Calculations on an O atom (bonded to 1 In and 2 Ga; to 1 In, 1 Ga and 1 Zn without the defect; 2.31 Å from the defect) at an O vacancy holding one H (charge -1; as H on metal; the missing O was bonded to 2 In and 2 Ga; nearest metals Ga at 2.1 Å, In at 2.4 Å, Ga at 2.4 Å, In at 2.8 Å and In at 3.2 Å) in amorphous InGaZnO4 quenched at 270 K/ps with HSE06 on r2SCAN geometries (remark: such values missed their lab check; a learned potential made the glass; it may ionize in a larger cell; metals trap two of the electrons, and in HSE06 such forms are almost never as stable as charge +1; includes a lasting rearrangement of the glass) yield a NQCC C_Q for ¹⁷O of 5.53 MHz.